Simulation summary

* ZrPt8 (I4/mmm, tetragonal), (100) surface plane, d_slab = 8.4 Å: DFT-PBEsol work function 5.41 eV
* Ir4Ni5 (I4/mmm, tetragonal), (110) surface plane, d_slab = 22.0 Å: vdW-DF2 work function 5.10 eV
* PtSbAs (P21/c, monoclinic), (001) surface plane, d_slab = 12.5 Å: DFT (LDA) work function 5.01 eV
* SrAu4CuGa2 (R-3m, rhombohedral), (10-10) surface plane, d_slab = 6.3 Å: DFT-r2SCAN work function 3.96 eV
* Heusler ScPd2In (Fm-3m, cubic), (110) surface plane, d_slab = 6.9 Å: WC work function 3.86 eV
* Sc2ZnGa, (110)-oriented slab, thickness ≈ 9 Å, Au substituted for the outermost Ga: WC work function 3.81 eV
* Hf2ZrRhAu2Al3 (Amm2, orthorhombic), (010) surface plane, d_slab = 17.4 Å: DFT-PBEsol work function 3.79 eV
* SrTiSn3 (P63/mmc, hexagonal), (11-20) surface plane, d_slab = 6.9 Å: DFT-HSE06 work function 4.17 eV
* Co3PtPd2, (100)-oriented slab, approximately 11 Å thick, indexed in the ordered unit cell, with Ni on the outermost Pd sites: DFT-PBEsol work function 4.73 eV
* AgCu2, (11-20) film, about 8 Å thick ({211} on the underlying cubic axes), with Rh for the outermost Ag: HISS work function 4.60 eV
* Pd4Ni, (001)-oriented slab, ~9 Å slab cut parallel to {100} of the cubic parent structure, with Pt occupying the outermost Pd sites: DFT-r2SCAN work function 5.80 eV
* TiMoSi (Pnma, orthorhombic), (001) surface plane, d_slab = 8.0 Å: DFT-HSE06 work function 4.52 eV
* Mg4PdBi (C2/c, monoclinic), (001) surface plane, d_slab = 7.9 Å: DFT-PBEsol work function 3.87 eV
* Zr4FeAg, (110) film, about 9 Å thick, with Ta for the outermost Zr: vdW-DF-cx work function 3.29 eV
* Pt3CuAl6 (P3m1, trigonal), (11-20) surface plane, d_slab = 4.2 Å: DFT-r2SCAN work function 4.72 eV
* Ag2In (Pnma, orthorhombic), (100) surface plane, d_slab = 11.9 Å: r2SCAN+D4 work function 4.30 eV